DFT results

compound & symmetry & functional & compression modulus [GPa] & measured \\
\hline
YGeSi & Cmcm & r²SCAN & 83 & - \\
C15 Pd₂Eu & - & r²SCAN & 103 & - \\
NaI & Fm-3m & r2SCAN+rVV10 & 19 & bulk modulus 14.5 GPa \\
AgHgBr3 & Cm & r2SCAN+rVV10 & 26 & - \\